First-principles data

Ca6Cr3O12Rh (R-3) by PBE+U -> lattice constant a 9.222 Å, lattice constant c 10.82 Å